Computed values

* H-terminated Si(111) (one H per surface Si atom), etch step (*Si)3SiBr + HCl(g) → (*Si)2SiBrCl + *SiH (HCl breaking the Si-Si back bond), 1.15 nm² cell: HSE06-D3(BJ)//r²SCAN+rVV10 (remark: not checked against measurements; other bonds change too; the product probably lies well above its usual form) reaction energy ΔE_r (product relative to isolated reactants) 1.29 eV
* interstitial H in amorphous Ga-Zn oxide (Ga:Zn = 1:1), 162-atom sample no. 3: HSE06 (relaxed in HSE06) + transition-state theory with r²SCAN prefactors (remark: a learned potential made the glass; the activation energy is too high, to judge by measurements) common logarithm of the pre-exponential diffusion constant D₀ in cm² s⁻¹, charge state +1, 100 to 400 °C -0.3